Relaxed structures from a DFT study of Sb on P's site at the In core of the 30° Shockley partial in InP (F-43m)

They can include metastable forms and reference structures, such as a clean host or a free molecule. Learned potentials proposed many of the starting structures, and made any amorphous part.

The defect in the dipole's cell (In288P287Sb, charge +2), relaxed in r2SCAN:
576
Lattice="22.3452 -20.4671 0.9988 21.172 20.4671 -0.9253 0 0 16.707" pbc="T T T"
P 13.017 9.763 -0.386
P 27.512 9.784 -0.254
In 15.438 10.624 -0.274
In 29.909 10.642 -0.345
P 15.469 13.192 -0.255
In 17.968 3.834 -0.151
P 17.896 6.386 -0.225
P 25.14 6.375 -0.189
In 20.312 7.227 -0.188
In 27.538 7.235 -0.242
P 20.285 9.782 -0.208
In 22.697 10.629 -0.201
P 22.701 13.185 -0.166
In 17.897 14.034 -0.176
In 25.106 14.038 -0.2
P 22.807 2.966 -0.101
In 25.204 3.823 -0.118
P 17.991 16.594 -0.074
P 25.134 16.591 -0.119
In 20.41 17.469 -0.06
In 15.861 0.439 0.037
In 22.94 0.414 0.031
P 13.524 -0.482 0.141
In 13.549 -3.035 0.292
In 27.943 -2.997 0.275
P 30.524 -7.243 0.403
P 32.978 -3.766 0.445
In 11.177 -6.566 0.481
In 32.944 -6.357 0.503
P 11.228 -4.052 0.492
P 8.739 -7.286 0.617
In 6.351 -3.007 0.736
In 35.424 -2.925 0.85
P 6.394 -0.445 0.869
In 4.062 0.468 0.985
P 42.95 -0.437 1.084
In 40.559 0.431 1.145
P 35.597 -0.378 1.221
P 4.41 3.002 1.24
In 6.863 3.829 1.303
P 6.923 6.386 1.421
In 35.925 3.91 1.517
P 9.976 -0.639 1.631
P 35.971 6.452 1.555
In 9.362 7.195 1.62
P 11.895 2.916 1.719
P 33.521 3.134 1.697
In 31.136 7.306 1.719
P 31.131 9.844 1.733
In 11.798 10.654 1.673
In 14.306 3.815 1.849
P 14.25 6.371 1.772
P 28.755 6.406 1.842
P 16.658 9.782 1.823
In 26.308 10.634 1.842
In 28.8 3.856 1.929
P 21.525 6.376 1.907
In 16.671 7.223 1.854
In 23.932 7.226 1.9
P 23.904 9.78 1.884
In 19.078 10.627 1.881
P 19.097 13.186 1.914
P 26.306 13.186 1.874
In 21.512 14.042 1.931
P 31.257 -0.457 2.028
P 19.184 2.974 1.958
P 26.417 2.973 1.975
In 21.593 3.822 1.978
P 21.579 16.6 2.024
In 23.989 17.469 1.996
P 24.158 -0.445 2.129
In 12.246 0.406 2.144
In 19.349 0.426 2.14
In 26.545 0.421 2.112
In 21.944 -16.616 2.24
P 16.951 -0.429 2.187
P 19.531 -17.48 2.284
P 22.007 -14.06 2.33
In 24.425 -13.212 2.339
In 21.99 -6.395 2.343
P 21.911 -3.841 2.27
In 17.1 -2.981 2.299
In 24.315 -2.996 2.287
In 33.499 0.667 2.327
In 17.207 -13.18 2.394
P 24.444 -10.654 2.372
P 17.202 -10.632 2.423
In 19.612 -9.79 2.374
In 26.865 -9.815 2.42
P 26.851 -7.254 2.39
P 19.58 -7.237 2.358
In 14.753 -6.4 2.446
P 14.707 -3.846 2.407
P 29.218 -3.847 2.372
In 31.634 -2.968 2.441
In 29.27 -6.409 2.47
In 9.965 -3.103 2.475
P 31.729 -10.694 2.567
In 12.375 -9.807 2.566
P 12.357 -7.262 2.607
P 34.168 -7.234 2.613
In 7.535 -6.437 2.714
In 36.6 -6.408 2.821
P 7.563 -3.887 2.773
In 7.825 0.427 2.8
P 36.667 -3.841 2.909
In 39.117 -3.01 3.006
P 2.975 -0.439 3.092
In 0.59 0.437 3.143
P 39.362 -0.457 3.213
In 36.978 0.387 3.301
P 8.137 2.926 3.376
P 37.102 2.964 3.553
In 10.595 3.718 3.746
P 10.586 6.303 3.73
In 34.774 7.285 3.66
In 32.373 3.997 3.817
P 32.347 6.52 3.8
In 13.003 7.201 3.838
P 13.01 9.776 3.777
In 29.923 10.667 3.834
In 27.544 7.255 3.93
P 27.522 9.804 3.923
In 15.434 10.627 3.9
P 15.461 13.193 3.918
P 15.531 2.962 3.972
P 30.034 2.976 3.984
In 17.953 3.815 4.032
P 17.89 6.372 3.954
P 25.149 6.384 3.988
In 20.307 7.221 3.99
P 20.29 9.779 3.969
In 22.702 10.633 3.976
P 22.718 13.192 4.009
In 17.887 14.034 4.002
In 25.127 14.053 3.976
P 22.812 2.972 4.076
In 25.207 3.831 4.055
P 17.955 16.594 4.096
P 25.199 16.614 4.056
In 20.377 17.461 4.115
P 27.734 -0.452 4.222
P 20.58 -0.437 4.218
In 15.664 0.42 4.239
In 22.968 0.423 4.21
In 30.116 0.401 4.153
P 23.135 -17.474 4.325
In 25.557 -16.613 4.334
In 18.326 -16.618 4.381
P 25.631 -14.057 4.431
In 20.804 -13.204 4.423
P 23.204 -7.244 4.438
In 18.377 -6.392 4.449
P 18.309 -3.841 4.382
P 25.551 -3.85 4.385
In 20.706 -2.988 4.352
In 27.964 -3 4.428
P 13.224 -0.437 4.369
P 18.393 -14.06 4.465
In 28.057 -13.214 4.501
P 28.091 -10.651 4.519
P 20.813 -10.647 4.46
In 16.004 -9.79 4.522
In 23.229 -9.802 4.456
P 15.974 -7.243 4.517
In 25.621 -6.407 4.467
P 32.996 -3.741 4.548
In 13.477 -2.986 4.474
P 13.603 -10.646 4.619
In 30.519 -9.808 4.634
P 30.533 -7.23 4.573
In 11.114 -6.352 4.669
In 32.952 -6.333 4.668
P 11.059 -3.764 4.687
P 8.734 -7.252 4.796
In 6.441 -3.001 4.904
In 35.463 -2.984 5.006
P 6.736 -0.441 4.993
In 4.292 0.427 5.131
In 33.595 0.659 5.138
P 42.892 -0.446 5.275
In 40.514 0.432 5.336
P 35.841 -0.473 5.436
P 4.447 2.981 5.406
In 6.886 3.813 5.46
P 6.934 6.375 5.584
In 35.962 3.915 5.653
P 35.984 6.455 5.73
In 9.366 7.196 5.788
In 11.797 10.657 5.842
P 11.843 2.881 5.925
P 33.577 3.108 5.87
P 14.236 6.346 5.943
In 31.134 7.31 5.901
P 31.13 9.847 5.914
In 14.276 3.783 6.033
In 28.803 3.854 6.038
P 28.755 6.405 6.009
In 16.659 7.212 6.028
P 16.653 9.775 5.995
In 26.306 10.629 6.02
P 19.189 2.975 6.134
P 26.42 2.975 6.146
P 21.526 6.377 6.085
In 23.933 7.226 6.074
P 23.902 9.779 6.062
In 19.074 10.622 6.053
P 19.099 13.183 6.084
P 26.299 13.18 6.058
In 21.514 14.042 6.101
P 31.484 -0.372 6.231
In 21.596 3.824 6.153
P 21.586 16.601 6.18
In 23.995 17.479 6.15
P 16.97 -0.438 6.287
P 24.158 -0.442 6.32
In 19.362 0.426 6.279
In 26.544 0.424 6.295
In 21.934 -16.611 6.417
P 19.521 -17.479 6.455
P 22.004 -14.056 6.505
In 24.421 -13.199 6.516
P 24.447 -10.642 6.547
P 19.581 -7.234 6.542
In 21.992 -6.394 6.522
P 14.708 -3.855 6.535
P 21.913 -3.839 6.451
P 29.251 -3.819 6.53
In 17.099 -2.988 6.458
In 24.318 -2.995 6.451
In 31.668 -2.916 6.541
In 17.217 -13.177 6.564
P 17.206 -10.628 6.606
In 19.615 -9.787 6.553
In 26.87 -9.802 6.598
P 26.864 -7.239 6.565
In 14.758 -6.406 6.603
In 29.286 -6.388 6.636
In 12.105 0.399 6.564
P 31.73 -10.694 6.739
In 12.374 -9.81 6.696
P 12.359 -7.268 6.695
P 34.165 -7.23 6.782
In 7.529 -6.45 6.907
In 9.929 -3.101 6.916
In 36.602 -6.426 7.007
P 7.532 -3.905 6.997
P 36.666 -3.861 7.101
In 39.109 -3.009 7.191
P 3.001 -0.426 7.185
In 7.682 0.443 7.226
In 0.606 0.438 7.271
P 39.356 -0.455 7.437
In 36.998 0.463 7.498
P 8.092 2.961 7.576
P 9.933 -0.63 7.741
P 37.123 3.01 7.725
In 34.771 7.312 7.819
In 10.562 3.735 7.942
In 32.357 3.949 7.931
P 10.577 6.313 7.907
P 13.018 9.761 7.935
P 32.363 6.483 7.968
In 13.002 7.191 8.007
In 29.909 10.642 8.017
P 15.556 2.971 8.145
P 30.004 3.033 8.145
P 17.894 6.387 8.129
In 27.54 7.234 8.103
P 20.284 9.783 8.147
P 27.512 9.784 8.101
In 15.439 10.621 8.077
P 15.471 13.188 8.1
In 30.16 0.495 8.236
In 17.965 3.836 8.203
In 25.206 3.826 8.226
P 25.141 6.378 8.166
In 20.31 7.228 8.166
In 22.696 10.63 8.152
P 22.701 13.185 8.188
In 17.899 14.033 8.176
In 25.106 14.038 8.154
P 25.134 16.592 8.235
P 22.808 2.968 8.254
P 17.994 16.595 8.254
In 20.414 17.468 8.284
P 20.541 -0.431 8.403
P 27.8 -0.437 8.376
In 15.859 0.439 8.391
In 22.944 0.416 8.392
P 23.14 -17.474 8.491
In 25.566 -16.615 8.494
P 25.55 -3.843 8.549
In 20.699 -2.982 8.529
P 13.522 -0.482 8.495
In 18.359 -16.604 8.561
P 18.401 -14.05 8.641
P 25.633 -14.059 8.596
In 20.812 -13.198 8.602
P 20.82 -10.643 8.636
In 23.234 -9.797 8.634
P 23.214 -7.241 8.614
In 18.366 -6.384 8.628
In 25.63 -6.401 8.64
P 18.294 -3.83 8.562
In 13.548 -3.035 8.647
In 27.955 -2.994 8.569
In 28.063 -13.228 8.668
P 28.091 -10.661 8.693
In 15.991 -9.781 8.697
P 15.957 -7.23 8.697
P 30.526 -7.239 8.745
P 32.971 -3.755 8.667
P 13.577 -10.61 8.793
In 30.518 -9.82 8.81
In 11.176 -6.565 8.837
In 32.942 -6.353 8.841
P 11.227 -4.052 8.848
P 8.739 -7.286 8.975
In 6.351 -3.007 9.09
In 35.418 -3.013 9.172
P 6.394 -0.445 9.223
In 4.061 0.467 9.342
P 35.717 -0.449 9.546
P 42.955 -0.439 9.452
In 40.568 0.434 9.519
P 4.408 3 9.594
In 6.862 3.826 9.656
In 35.992 3.945 9.819
P 6.921 6.381 9.774
In 33.547 0.684 9.914
P 35.979 6.474 9.893
P 9.976 -0.639 9.984
P 33.571 3.164 10.045
In 9.361 7.188 9.972
In 11.808 10.618 10.004
P 11.893 2.917 10.072
P 14.247 6.374 10.12
In 31.146 7.288 10.07
P 31.135 9.829 10.091
In 14.303 3.818 10.2
In 28.791 3.859 10.234
P 28.759 6.406 10.191
In 16.668 7.224 10.208
P 16.655 9.784 10.178
P 23.902 9.782 10.238
In 19.075 10.629 10.234
In 26.306 10.634 10.195
P 26.305 13.186 10.228
P 19.182 2.975 10.312
P 26.417 2.971 10.322
In 21.59 3.825 10.329
P 21.522 6.378 10.261
In 23.929 7.228 10.252
P 19.096 13.189 10.268
In 21.511 14.042 10.285
In 23.987 17.468 10.35
P 31.349 -0.371 10.401
P 21.576 16.601 10.374
P 16.947 -0.428 10.541
P 24.188 -0.44 10.48
In 12.245 0.407 10.497
In 19.345 0.427 10.493
In 26.581 0.422 10.451
P 19.538 -17.476 10.637
In 21.951 -16.613 10.594
P 21.927 -3.835 10.621
In 24.337 -2.993 10.632
In 31.567 -2.925 10.595
P 22.009 -14.057 10.683
In 17.222 -13.171 10.737
In 24.427 -13.209 10.691
P 24.445 -10.65 10.724
In 19.618 -9.784 10.725
P 19.586 -7.232 10.711
P 26.858 -7.246 10.742
In 21.997 -6.39 10.695
P 29.188 -3.836 10.686
In 17.101 -2.98 10.654
P 17.206 -10.625 10.774
In 26.866 -9.811 10.771
In 14.753 -6.401 10.799
In 29.283 -6.409 10.812
P 14.708 -3.847 10.762
In 9.964 -3.102 10.83
P 31.727 -10.703 10.918
In 12.375 -9.811 10.916
P 34.182 -7.277 10.933
P 12.357 -7.266 10.961
In 7.533 -6.434 11.069
P 7.561 -3.885 11.128
In 36.604 -6.419 11.181
P 36.707 -3.842 11.245
In 7.826 0.427 11.154
In 39.144 -3.012 11.337
P 2.976 -0.44 11.45
In 0.592 0.436 11.507
P 39.309 -0.445 11.576
In 36.962 0.505 11.645
P 8.136 2.925 11.729
P 37.113 3.04 11.902
In 34.783 7.278 12.01
In 10.595 3.717 12.1
P 10.586 6.3 12.084
P 32.364 6.472 12.15
P 13.008 9.77 12.131
In 32.328 3.946 12.16
In 13.004 7.196 12.191
In 29.922 10.664 12.185
P 15.528 2.966 12.326
P 29.989 3.011 12.339
P 17.887 6.373 12.308
P 25.146 6.384 12.338
In 20.304 7.222 12.344
In 27.541 7.252 12.279
P 20.287 9.78 12.324
P 27.522 9.802 12.275
In 15.431 10.625 12.257
In 22.699 10.634 12.33
P 15.462 13.196 12.279
In 25.125 14.053 12.33
P 22.81 2.971 12.424
In 17.951 3.816 12.385
In 25.203 3.832 12.401
P 22.717 13.193 12.364
In 17.889 14.041 12.356
P 17.955 16.604 12.449
P 25.196 16.613 12.41
In 30.135 0.477 12.518
In 20.38 17.462 12.469
P 20.582 -0.438 12.566
P 27.781 -0.447 12.57
In 15.661 0.422 12.592
In 22.971 0.421 12.551
P 23.132 -17.476 12.682
In 18.363 -16.594 12.735
In 25.555 -16.618 12.69
P 18.316 -3.841 12.734
P 25.568 -3.842 12.739
In 20.715 -2.989 12.703
P 13.222 -0.437 12.723
P 25.622 -14.064 12.785
P 18.397 -14.042 12.819
In 20.812 -13.194 12.778
P 20.817 -10.639 12.813
In 23.233 -9.796 12.81
P 23.211 -7.238 12.791
In 18.378 -6.393 12.802
In 25.63 -6.403 12.82
In 13.476 -2.986 12.828
In 27.985 -2.999 12.783
In 28.047 -13.231 12.854
P 28.071 -10.672 12.873
In 16.003 -9.794 12.875
P 30.496 -7.28 12.929
P 15.974 -7.246 12.87
Sb 32.988 -3.741 12.882
P 13.601 -10.654 12.97
In 30.496 -9.849 12.988
In 32.95 -6.535 13.029
In 11.114 -6.355 13.022
P 11.059 -3.767 13.04
P 8.734 -7.255 13.148
In 6.439 -3 13.258
P 6.739 -0.441 13.348
In 35.619 -2.945 13.385
In 4.296 0.426 13.486
P 42.87 -0.443 13.628
P 35.751 -0.385 13.743
In 40.489 0.44 13.695
P 4.447 2.979 13.761
In 6.887 3.809 13.815
P 6.932 6.37 13.938
In 35.985 3.931 14.033
P 35.976 6.464 14.093
In 9.365 7.188 14.144
P 33.563 3.148 14.246
In 31.137 7.297 14.247
In 11.806 10.621 14.218
In 33.55 0.659 14.266
P 11.843 2.882 14.28
P 14.233 6.351 14.303
P 31.131 9.835 14.258
In 14.275 3.787 14.389
In 28.772 3.868 14.428
P 21.525 6.376 14.436
P 28.75 6.412 14.363
In 16.657 7.212 14.383
In 23.932 7.225 14.428
P 16.65 9.775 14.351
P 23.902 9.778 14.414
In 19.072 10.625 14.408
In 26.305 10.627 14.372
P 19.097 13.186 14.438
P 26.299 13.178 14.411
P 19.189 2.974 14.485
P 26.402 2.97 14.496
In 21.597 3.822 14.505
In 21.513 14.043 14.456
P 21.581 16.602 14.539
In 23.991 17.478 14.505
P 16.97 -0.438 14.637
In 19.362 0.425 14.627
In 26.536 0.42 14.637
P 24.153 -0.447 14.659
P 31.346 -0.408 14.659
P 19.517 -17.474 14.818
In 21.935 -16.611 14.775
P 21.92 -3.84 14.805
In 17.1 -2.989 14.809
In 24.329 -2.998 14.811
P 22.001 -14.055 14.861
In 17.217 -13.174 14.924
In 24.418 -13.202 14.871
P 24.441 -10.645 14.902
In 19.614 -9.787 14.908
P 19.581 -7.234 14.895
P 26.857 -7.246 14.922
In 21.992 -6.394 14.876
P 14.709 -3.857 14.887
P 29.196 -3.835 14.927
In 12.105 0.4 14.918
P 17.203 -10.627 14.961
In 26.864 -9.809 14.954
P 12.36 -7.274 15.048
In 14.758 -6.409 14.956
In 29.282 -6.408 15.005
P 31.728 -10.704 15.095
In 12.375 -9.818 15.051
In 31.59 -2.953 15.109
P 34.176 -7.276 15.17
In 7.527 -6.45 15.258
P 7.531 -3.905 15.349
In 9.929 -3.102 15.269
In 36.6 -6.414 15.361
P 36.696 -3.84 15.505
P 2.999 -0.427 15.535
In 39.132 -3.006 15.566
In 0.605 0.438 15.617
In 7.684 0.443 15.581
P 39.295 -0.442 15.778
In 36.934 0.488 15.919
P 8.093 2.961 15.932
P 9.934 -0.63 16.094
P 37.107 3.031 16.111
In 34.765 7.305 16.199
In 10.563 3.735 16.298
P 10.577 6.313 16.265
P 32.351 6.49 16.321
In 32.323 3.958 16.362
In 13.002 7.193 16.375
P 15.557 2.971 16.499
P 29.973 3.033 16.516
P 27.732 -0.448 16.733
In 30.078 0.499 16.696
P 23.14 -17.475 16.846
In 25.566 -16.616 16.847
P 20.538 -0.433 16.751
In 18.349 -16.599 16.925
P 18.292 -3.832 16.913
P 25.539 -3.85 16.923
In 20.697 -2.984 16.88
P 25.632 -14.06 16.95
P 18.396 -14.047 17.001
In 20.808 -13.199 16.959
In 28.062 -13.23 17.021
P 28.089 -10.663 17.047
P 20.816 -10.644 16.991
In 23.23 -9.801 16.99
P 23.207 -7.245 16.969
In 18.364 -6.387 16.981
In 25.623 -6.407 16.999
In 15.989 -9.784 17.055
P 15.955 -7.232 17.051
P 13.575 -10.615 17.15
In 30.517 -9.822 17.163
